First-principles data

Calculations on the substitutional-interstitial Mn-O pair (Mn on the Cu site) in tetragonal CuAl$_{2}$ (space group I4/mcm) (θ-type cell of 96 sites, r = 3.12 Å, 2 common host neighbours, 4 Al around O) with r²SCAN yield a nearest O–Al separation of 1.91 Å.